Computed values

With r2SCAN+rVV10, we obtain for Mg substituting for Co at the coincidence interface of Si-terminated CoSi2(111) with two sheets of graphene (one solute atom per 1.10 nm², matched at 3:7 surface cells, rotated by 10.9°, graphene strained by 0.1% and 0.1%) (remark: not checked against measurements; an idealized interface, with no sites tried inside the graphene) a free-surface segregation energy from its most stable form, off the lattice sites beside an empty Co site, in bulk CoSi2 (negative if bound) (solute on the CoSi2 fracture surface) of -2.84 eV.
With r²SCAN, we obtain for Ti substituting for Co at the coincidence interface of Si-terminated CoSi2(111) with β-Si3N4(0001) (A = 0.49 nm² per solute, coincidence lattice of 4:1 surface meshes, azimuthal rotation 0°, Si3N4 strained by -1.2% and -1.2%) (remark: not checked against measurements; an idealized interface, with no sites tried inside the Si3N4; depends on the coverage, as the cell is narrow; the fracture surfaces are metastable) a free-surface segregation energy from its most stable form, off the lattice sites beside an empty Co site, in bulk CoSi2 (negative if bound) (solute on the CoSi2 fracture surface) of -0.44 eV.